DFT results

When tetragonal NiNb4P (space group P4/mcc) is calculated with r²SCAN, the R(450 nm) is 57 %, the R(550 nm) is 62 %, the R(633 nm) is 61 % and the R(650 nm) is 62 %.

We ran r²SCAN on tetragonal Zn4Pt15Sb (space group P4/mmm) and found that its R(450 nm) is 61 %, its R(550 nm) is 63 %, its R(633 nm) is 63 % and its R(650 nm) is 63 %.